Computed values

We ran HSE06+D3(BJ) on interstitial O near the interface of amorphous HfO2 on monolayer MoS2 (0.1 Å into the monolayer MoS2 from interface 1, bonded to 1 S at charge 0, bonded to 1 H + 1 Hf at charge -2) (remark: one site in one model; the defect moves or rebonds away from this site; this method missed its lab check) and found that its thermodynamic charge transition level ε(0/-2) relative to the valence band maximum of monolayer MoS2 is 1.61 eV, its trap depth ε(0/-2) below the monolayer MoS2 CBM is 0.51 eV, its (0/-2) charge transition level above the a-HfO2 VBM is 2.43 eV and its thermodynamic transition level (0/-2), energy below the conduction band minimum of amorphous HfO2 is 3.13 eV. When an undercoordinated O with one Si neighbor near the interface of amorphous SiO2 on monolayer MoS2 (at a depth of 0.5 Å in amorphous SiO2 from interface 1) is calculated with TASK (remark: one site in one model; includes a wider rearrangement of the stack; the same calculation in HSE06 missed its lab check), the thermodynamic charge transition level ε(+1/-1) relative to the valence band maximum of monolayer MoS2 is 0.46 eV.